Computed values

Q: What does MACE-MPA-0 (machine-learned potential) give for NiAl<sub>5</sub> (P4/mmm)?
A: The bulk modulus B is 100 GPa.

Task: estimate the DFT-PBEsol result for Mn substituting for Mg in MgTb (Pm-3m) (6.25% Mn).
Answer: unit-cell parameter a 3.739 Å, average distance from the dopant site to its 8 nearest neighbors 3.085 Å and lattice volume change on a per-atom basis -1.978 %